Computed values

compound	symmetry	theory	volume [A^3/atom]
Hg2NaAlAs2	Ibam, No. 72	DFT (r2SCAN)	24.7
AuCdSn2	P-3m1	DFT-PBE	26.1